DFT results

Ge5Si [Imm2], +1.5% biaxial strain in the (001) plane
functional: GGA-PBEsol
energy relative to the unstrained structure: 4.067 meV atom⁻¹
average in-plane normal stress (+ tensile, − compressive): 1.907 GPa

ordered Ga₀.₇₅Al₀.₂₅As [R3m], +1% axial strain in the [11̄00] direction
functional: PET-MAD-S 1.6 (machine-learned potential)
energy relative to the unstrained structure: 0.776 meV atom⁻¹
uniaxial stress (tension positive): 1.069 GPa

CoNiGeSi [P4mm], +1.5% biaxial strain in the (100) plane
functional: PET-OMat-S (machine-learned potential)
energy relative to the unstrained structure: 1.891 meV atom⁻¹
average in-plane normal stress (+ tensile, − compressive): 1.650 GPa

ordered Sn₀.₅Si₀.₁₂₅Ge₀.₃₇₅ [P3m1], (0001) in-plane biaxial strain of -1.5%
functional: GGA-PBE
energy relative to the unstrained structure: 4.692 meV atom⁻¹
average in-plane normal stress (+ tensile, − compressive): -1.708 GPa

Sn3Pb3Si2 [P3m1], +2% uniaxial strain along [1-100]
functional: GGA-PBE
energy relative to the unstrained structure: 2.116 meV atom⁻¹
uniaxial stress (tension positive): 0.946 GPa

HfTiO4 [I-4m2], +2% uniaxial strain along [001]
functional: RPBE
energy relative to the unstrained structure: 1.901 meV atom⁻¹
uniaxial stress (tension positive): 2.387 GPa

Ta₂TiCo₉ [P3̄m1], +1.2% axial strain in the [0001] direction
functional: SevenNet-l3i5 (machine-learned potential)
energy relative to the unstrained structure: 1.298 meV atom⁻¹
uniaxial stress (tension positive): 2.851 GPa

MnCoNi₂ [Pmmm], -0.5% axial strain in the [001] direction
functional: MEAM (force field)
energy relative to the unstrained structure: 0.175 meV atom⁻¹
uniaxial stress (tension positive): -1.000 GPa

Ga₆PAs₅ [P3m1], (101̄0) in-plane biaxial strain of +2.4%
functional: GFN1-xTB (tight binding)
energy relative to the unstrained structure: 9.692 meV atom⁻¹
average in-plane normal stress (+ tensile, − compressive): 2.644 GPa

α-Ga2O3 [R-3c], +1.5% uniaxial strain along [1-100], other dimensions held
functional: LDA
energy relative to the unstrained structure: 2.622 meV atom⁻¹
uniaxial stress (tension positive): 5.746 GPa

ordered Mo₀.₅W₀.₅S₂ [P6̄m2], (0001) in-plane biaxial strain of -1%
functional: PET-MAD-S 1.6+D3(BJ) (machine-learned potential)
energy relative to the unstrained structure: 3.611 meV atom⁻¹
average in-plane normal stress (+ tensile, − compressive): -3.262 GPa

MgCdGe2P4 [I-4], +1.2% biaxial strain in the (001) plane
functional: PET-OMat-S (machine-learned potential)
energy relative to the unstrained structure: 1.798 meV atom⁻¹
average in-plane normal stress (+ tensile, − compressive): 1.036 GPa

MgCd2ZnTe4 [Cm], +1% uniaxial strain along [001], other dimensions held
functional: MACE-MPA-0+D3(BJ) (machine-learned potential)
energy relative to the unstrained structure: 0.669 meV atom⁻¹
uniaxial stress (tension positive): 0.642 GPa

Sr2ZrSnO6 [I4/m], +2% biaxial strain in the (110) plane, other dimensions held
functional: rigid-ion Morse (force field)
energy relative to the unstrained structure: 13.01 meV atom⁻¹
average in-plane normal stress (+ tensile, − compressive): 7.123 GPa

GeSi2N4 [P21/m], -1.6% biaxial strain in the (001) plane
functional: GGA-PBE
remark: doubtful
energy relative to the unstrained structure: 7.704 meV atom⁻¹

ordered Hf₀.₅Ti₀.₅SiO₄ [Pm], -3% equibiaxial strain in (001), other strain components zero
functional: GGA-PBE
remark: doubtful
energy relative to the unstrained structure: 31.89 meV atom⁻¹

ordered Zn₀.₅Hg₀.₅Se₀.₅Te₀.₅ [R3m], (101̄0) in-plane biaxial strain of -4.5%
functional: PET-MAD-S 1.6 (machine-learned potential)
energy relative to the unstrained structure: 28.14 meV atom⁻¹
average in-plane normal stress (+ tensile, − compressive): -3.431 GPa

Pb₃S₂Se [Immm], +1.5% axial strain in the [100] direction
functional: optB88-vdW
energy relative to the unstrained structure: 1.199 meV atom⁻¹
uniaxial stress (tension positive): 0.891 GPa

ordered W₀.₅Mo₀.₅Al₅ [P312], shear strain of +4.5% between the [112̄0] and [11̄00] directions
functional: EAM (force field)
energy relative to the unstrained structure: 2.456 meV atom⁻¹
σ_shear: 1.028 GPa

Co3Ag3Sn2 [Pmm2], -1% biaxial strain in the (100) plane
functional: PET-OMat-S (machine-learned potential)
energy relative to the unstrained structure: 0.878 meV atom⁻¹
average in-plane normal stress (+ tensile, − compressive): -0.892 GPa

ordered CoGe₀.₂₅Si₀.₇₅ [R3], (0001) in-plane biaxial strain of -0.75%
functional: GGA-PBE
energy relative to the unstrained structure: 1.619 meV atom⁻¹
average in-plane normal stress (+ tensile, − compressive): -2.880 GPa

Pd4Ni3 [R-3m], +3% biaxial strain in the (0001) plane
functional: MEAM (force field)
energy relative to the unstrained structure: 21.02 meV atom⁻¹
average in-plane normal stress (+ tensile, − compressive): 7.773 GPa

Sr₂TiNbO₆ [P4/mmm], +1.6% axial strain in the [110] direction
functional: PET-MAD-S 1.6 (machine-learned potential)
energy relative to the unstrained structure: 2.401 meV atom⁻¹
uniaxial stress (tension positive): 3.799 GPa

ordered CdS₀.₅Se₀.₅ [P3m1], (0001) in-plane biaxial strain of -1.5%
functional: GGA-PBE
energy relative to the unstrained structure: 3.328 meV atom⁻¹
average in-plane normal stress (+ tensile, − compressive): -1.279 GPa